First-principles data

## clean Cu(100) surface, Hf atom (bonded to 3 N and 5 C) of intact adsorbed HfCp(NMe2)3, areal coverage of 0.99 per square nanometer
RPBE ΔSCF on r2SCAN+rVV10 geometries results
remark: its lab check passed, but had no case like this; its calibration, in a metal, may not carry over; less sure for a transition metal in a compound
core-level Hf 4f7/2 binding energy (from the Fermi level, calibrated to one measured line): 16.21 eV

## WO3(001) (monoclinic phase, bare surface), ligand transfer O* + SO2Cl2 → O-SO2Cl* + Cl*, which hands Cl to a top W atom (originally bonded to 5 O), cell area 1.08 nm²
r2SCAN+rVV10 results
length of the new Cl-W bond in the product: 2.39 Å
length of the new S-O bond in the product: 1.53 Å